crystal & symmetry & method & result \\
\hline
tetragonal BaZnBi₂ & P4/nmm, tetragonal & r2SCAN+rVV10 & electrons per atom (filled shells, Ba 5p) 6.0; band centre from the Fermi level (filled shells, Ba 5p) -13.82 eV; electrons per atom (filled shells, Zn 3d) 10; band centre from the Fermi level (filled shells, Zn 3d) -7.63 eV; electrons per atom (filled shells, Bi 6s) 1.9; band centre from the Fermi level (filled shells, Bi 6s) -10.69 eV \\
tetragonal MnPa₂MoO₈ & I4̄m2, tetragonal & r2SCAN+U & electrons per atom (filled shells, Mo 4d) 3.7; band centre from the valence band top (filled shells, Mo 4d) -3.68 eV; electrons per atom (filled shells, O 2p) 4.7; band centre from the valence band top (filled shells, O 2p) -3.49 eV \\